Calculated properties

Formula	Space group	System	Method	Result	experiment
K2CaSnO4	P2/m	gap: HSE06, wavelength: 589, thickness: 500	r²SCAN with independent particles and HSE06's gap, where absorption reaches 1 per μm	photon energy at which the absorption coefficient reaches 1 μm⁻¹ 3.95 eV	-
BaLaFe8	P4/mmm	-	r2SCAN	heat of formation 0.4 eV atom⁻¹	-
Yb2ScTaO6	No. 14	-	PBE	average volume per atom 12 Å3/atom	-
MgBeI4	No. 112	-	HSE06	theoretical smallest valence-to-conduction band separation at the same k-point 4.61 eV	-
InSiTe3	No. 148	-	HSE06	theoretical E_gap 1.4 eV	-
CsRbAu2	No. 225	-	HSE06	theoretical smallest valence-to-conduction band separation at the same k-point 1.65 eV	-
Li9Al4As7	No. 216	-	r2SCAN	average volume per atom 20 Å3/atom	-
Na3Lu3Te2O12	No. 1	-	HSE06	magnetic moment per atom 0.0 Bohr magnetons per atom	-
Na3Mn2O5	P-1	-	r²SCAN+U	heat of formation -1.9 eV atom⁻¹	-
Fe2Ir	I4/mmm	-	r2SCAN	energy of antiparallel relative to parallel spins with identical cell and atomic positions 63.5 meV per magnetic atom; change in E_AFM − E_FM per 1% volume expansion 0.99 meV per magnetic atom; excess volume ΔV/V of the FM configuration over the antiparallel configuration 0.56 %; moment magnitude with parallel spin alignment relative to that with antiparallel alignment 1.15	-
FePO4 (ferric phosphate)	No. 9	-	r²SCAN+U	calculated density 2.48 g/cm3; energy above the convex hull of competing phases 30 meV/atom	FePO4 (phase not stated): density 3.04 g/cm³
LaZn3P3	No. 194	-	G0W0 from r²SCAN	G0W0-corrected r2SCAN minimum direct band gap 1.59 eV; minimum direct gap minus fundamental gap from G0W0 on top of r2SCAN 1.06 eV	-
Cs4Co2Al2O9	No. 147	-	r²SCAN+U	magnetic moment per atom 0.0 Bohr magnetons per atom	-
ErPdAl2	No. 63	-	PBE	calculated density 7.22 g/cm3; energy above the convex hull of competing phases -22 meV/atom; N(E_F) 0.48 per eV per atom	-
CsMn2F6	No. 74	-	r²SCAN+U	maximum local magnetic moment 4.08 μB; saturation magnetization 0.70 T	-
Co5H	No. 15	-	r2SCAN	calculated density 8.92 g/cm3; E_coh per atom 4.28 eV atom⁻¹; N(E_F) 0.62 per eV per atom	-
LiCuS	No. 70	-	HSE06	theoretical E_gap 2.7 eV	LiCuS (phase not stated): optical gap 2.5 eV (assuming forbidden direct transition, sputtered film, optical transmission and reflection)
SrFe2Se4	I4/m	-	r²SCAN linear response, mean field	linear-response MFA antiferromagnetic transition temperature T_N 1732 K	-
Ca2MoN3	No. 12	-	PBE	magnetic moment per atom 0.0 Bohr magnetons per atom	-
AgBeAlTe3	No. 4	-	HSE06	average volume per atom 28 Å3/atom	-
rhombohedral arsenic triiodide	No. 148	-	r²SCAN+D4	theoretical E_gap 2.4 eV	band gap 2.08 eV (293 K, indirect, optical absorption)
BaLa2Mo2O3N4	No. 139	-	r²SCAN+rVV10	magnetic moment per atom 0.0 Bohr magnetons per atom	-
Cs8Lu3Al5O16	P21	-	r2SCAN	calculated density 5.43 g/cm3; energy above the convex hull of competing phases 25 meV/atom; E_coh per atom 5.34 eV atom⁻¹	-
monoclinic scandium oxyfluoride	-	-	HSE06	theoretical smallest valence-to-conduction band separation at the same k-point 6.59 eV; calculated density 3.86 g/cm3; energy above the convex hull of competing phases -11 meV/atom	-